Computed values

According to PBE0-D3(BJ), the gas-phase reaction Zr(NMe2)3(NiPr2) → ZrH(NMe2)3 + iPrN=CMe2 (remark: not checked against measurements; the saddle lies below the separated products) has a HTS − H_reactants at 298 K, single step of 154.2 kJ mol⁻¹ and an entropy of activation at 298 K and 1 bar (one step) of -17 J/(mol K).